Simulation summary

ScZr3N3 (space group Cm), (101) surface; PBEsol; surface energy per unit area: 1.77 J/m^2
Si15As11 (space group P2/m), (101) surface; r2SCAN; surface energy per unit area: 0.19 J/m^2
CsKHfMoN4 (space group P213), (111) surface; r2SCAN (remark: may be polar); surface energy per unit area: 1.13 J/m^2
HgZn2 (space group Cmcm), (111) surface; r²SCAN+rVV10 (remark: perhaps lowered by a distortion); surface energy per unit area: 0.72 J/m^2
Cs4VSe4(111) (space group I41/acd, No. 142); r2SCAN (remark: perhaps lowered by a distortion); surface energy per unit area: 0.21 J/m^2
SrNiO3 (space group C2/m), (100) surface, no spin; r²SCAN+U+rVV10; surface energy per unit area: 1.12 J/m^2
ordered TlHg0.5Cd0.5O2(212) (space group P4/mmm, No. 123); r2SCAN (remark: perhaps lowered by a distortion); surface energy per unit area: 0.08 J/m^2
CaTi2O5 (space group Cmcm), (001) surface; r2SCAN; surface energy per unit area: 0.92 J/m^2
MgIn3N4(311) (space group P-43m, No. 215); r2SCAN; surface energy per unit area: 1.30 J/m^2
iridium(111); r2SCAN; surface energy per unit area: 2.53 J/m^2
K2MnV2O7(10-1) (space group C2/c, No. 15); r²SCAN+rVV10; surface energy per unit area: 0.51 J/m^2
Fe3Ni3B2(011) (space group P21, No. 4); r2SCAN; surface energy per unit area: 2.54 J/m^2